Simulation summary

When the reaction H2S(g) → SH* + H* (dissociative adsorption; SH goes to the In atom and H to the P atom) at two bonded surface atoms (bare In and bare P) on clean (110) surface of InP (1.47 nm² surface cell) is calculated with HSE06-D3(BJ)//r2SCAN+rVV10 (remark: its k-points omit Γ, so the gap may be too wide), the theoretical gap of the thin slab with its surface states (before the step) is 2.37 eV, the highest occupied level of the slab (before the step, relative to vacuum) is -5.83 eV, the lowest unoccupied level of the slab (before the step, relative to vacuum) is -3.46 eV, the theoretical gap of the thin slab with its surface states (at the transition state) is 2.43 eV and the theoretical gap of the thin slab with its surface states (with the products adsorbed) is 2.44 eV.
When the etch step (*O)3SiF + HCl(g) + NH3(g) → (*O)2SiClF + *OH + NH3(g) (HCl breaking the Si-O back bond, with NH3 as the proton's relay) on α-cristobalite SiO2(101) surface with 4.9 single silanols/nm² (1.63 nm² supercell) is calculated with HSE06-D3(BJ)//r2SCAN+rVV10 (remark: the saddle covers only a later part of the step), the theoretical gap of the thin slab with its surface states (at the transition state) is 7.25 eV.
We ran HSE06-D3(BJ)//r2SCAN+rVV10 on the etch step (*N)2(*NH)SiH + HF(g) → (*N)2SiHF···*NH2 (HF adding across the Si-N back bond (to *NH)) on (0001)-oriented β-Si3N4 covered by NH2 and NH species at respective areal densities of 6.0 and 6.0 per nm² (1.50 nm² supercell) and found that its theoretical gap of the thin slab with its surface states (before the step) is 4.23 eV, its highest occupied level of the slab (before the step, relative to vacuum) is -4.96 eV, its lowest unoccupied level of the slab (before the step, relative to vacuum) is -0.73 eV, its theoretical gap of the thin slab with its surface states (at the transition state) is 4.65 eV and its theoretical gap of the thin slab with its surface states (with the products adsorbed) is 4.39 eV.
We ran HSE06-D3(BJ)//r2SCAN+rVV10 on the etch step (*Si)2(*SiF)CF + HF(g) → (*Si)(*SiF)CHF + *SiF (HF breaking the C-Si back bond; C in place of the reacting Si atom) on Si(100)-(2×1), with one F on each dimer atom (1.18 nm² cell) (remark: its k-points omit Γ, so the gap may be too wide) and found that its theoretical gap of the thin slab with its surface states (before the step) is 1.84 eV, its highest occupied level of the slab (before the step, relative to vacuum) is -7.14 eV, its lowest unoccupied level of the slab (before the step, relative to vacuum) is -5.30 eV, its theoretical gap of the thin slab with its surface states (at the transition state) is 1.88 eV and its theoretical gap of the thin slab with its surface states (with the products adsorbed) is 2.04 eV.
We ran HSE06-D3(BJ)//r2SCAN+rVV10 on the etch step CH3Cl(g) → CH3 (on 1 Al and 1 N) + Cl (on 1 Al) (CH3Cl breaking its C-Cl bond) on bare AlN(10-10) slab (0.93 nm² supercell) and found that its theoretical gap of the thin slab with its surface states (before the step) is 3.89 eV, its highest occupied level of the slab (before the step, relative to vacuum) is -6.34 eV, its lowest unoccupied level of the slab (before the step, relative to vacuum) is -2.45 eV, its theoretical gap of the thin slab with its surface states (at the transition state) is 3.54 eV and its theoretical gap of the thin slab with its surface states (with the products adsorbed) is 3.53 eV.
When the etch step (*Ge)2(*GeH)Si(OH) + HF(g) → (*Ge)2(*GeH)SiF + H2O(g) (HF replacing OH) on Si0.5Ge0.5(100) surface with OH on the Si atom and H on the Ge atom of every dimer, on alternating sides of the dimer row (cleavage of the 1.66 Å bond of the Si initially coordinated by O at 1.66 Å and Ge at 2.39, 2.39 and 2.46 Å, cell area 1.22 nm²) is calculated with HSE06-D3(BJ)//r2SCAN+rVV10 (remark: its k-points omit Γ, so the gap may be too wide; one random arrangement of the alloy), the theoretical gap of the thin slab with its surface states (before the step) is 1.89 eV, the highest occupied level of the slab (before the step, relative to vacuum) is -4.99 eV, the lowest unoccupied level of the slab (before the step, relative to vacuum) is -3.10 eV, the theoretical gap of the thin slab with its surface states (at the transition state) is 1.89 eV, the theoretical gap of the thin slab with its surface states (after the step, with any gaseous product gone) is 1.89 eV and the highest occupied level of the slab (after the step, with any gaseous product gone, relative to vacuum) is -5.23 eV.
When the etch step SOCl2(g) → Cl (on 1 Mg) + SOCl (on 2 Mg and 1 O) (SOCl2 breaking its S-Cl bond) on bare MgO(100) (1.41 nm² cell) is calculated with r2SCAN+rVV10, the theoretical gap of the thin slab with its surface states (before the step) is 4.07 eV, the theoretical gap of the thin slab with its surface states (at the transition state) is 1.78 eV and the theoretical gap of the thin slab with its surface states (with the products adsorbed) is 2.37 eV.
We ran HSE06-D3(BJ)//r2SCAN+rVV10 on the etch step F2(g) → F (near the surface, with no covalent bond to it) + F (on 1 B) (F2 breaking its F-F bond) on monolayer h-BN (1.35 nm² supercell) (remark: a structure isn't fully relaxed; its electronic state is in doubt) and found that its theoretical gap of the thin slab with its surface states (with the products adsorbed) is 0.50 eV.